Simulation summary

With hybrid DFT (HSE06), we obtain for Al2CS (Pna21, #33) a calculated smallest direct band-gap energy E_g,dir of 3.65 eV. Calculations on Ca7F48GeMg16 (C2, #5) with r2SCAN0 yield a V/N of 13 Å³/atom.